At the vdW-DF-cx level, Sn2CuNi8Ag [P3m1] (remark: doubtful: it includes the strain energy of another functional's geometry) shows a ΔEf of 0.1 eV per atom.
According to DFT (r2SCAN), Ti2WV3C6 [C2/m] has a ΔEf of -0.7 eV per atom.
According to hybrid DFT (HSE06), Ni4PdCoPt2Si4 [Amm2] has a ΔEf of -0.6 eV per atom.
At the SevenNet-0 (machine-learned potential) level, RuScCa2O6 [C2/m] shows a ΔEf of -2.5 eV per atom.
In experiments on BN (F-43m), the formation enthalpy is -266.1 kJ/mol (cubic (c-BN), 298 K). According to DFT (r2SCAN), zinc-blende boron nitride has a ΔEf of -1.4 eV per atom.
According to SCAN+rVV10, W4HfSe5Te5 [P3m1] (remark: doubtful: it includes the strain energy of another functional's geometry) has a ΔEf of -0.2 eV per atom.
At the SevenNet-l3i5 (machine-learned potential) level, LaPtAlGe [Cmcm] shows a ΔEf of -1.1 eV per atom.
At the DFT (r2SCAN) level, CaPb2NP [P4/mmm] shows a ΔEf of 0.0 eV per atom.
At the MS-PBEl level, Zn2Mg2Sr [I4/mmm] shows a ΔEf of -0.2 eV per atom.
At the hybrid DFT (HSE06) level, BiTi2Sc2Sb [I4mm] shows a ΔEf of -0.6 eV per atom.
At the mBEEF level, HfSiGe2O8 [P-1] (50% unlike-species pairs, P-1 ordering) (remark: doubtful: it includes the strain energy of another functional's geometry) shows a ΔEf of -2.5 eV per atom.
According to BLYP, FeCu3S4 [I-42m] (remark: doubtful: it includes the strain energy of another functional's geometry) has a ΔEf of -0.3 eV per atom.
Experiment gives CaWO4 (I41/a) a formation enthalpy of -392.5 kcal/mol (298 K). At the mBEEF level, CaWO4 [P2/c] (remark: doubtful: it includes the strain energy of another functional's geometry) shows a ΔEf of -2.8 eV per atom.
According to hybrid DFT (HSE06), PtNa2S2 [Immm] has a ΔEf of -1.0 eV per atom.
According to DFT (r2SCAN), Cu5Ag4Co [P3m1] has a ΔEf of 0.2 eV per atom.
According to DFT (PBEsol), Zn3Ni2Ti2 [C2/m] has a ΔEf of -0.3 eV per atom.